Calculated properties

monoclinic Cu₂GaInSe₂Te₂(110) surface (C2), Te termination above Ga, from the bulk band edges
functional: HSE06
electron affinity: 4.3 eV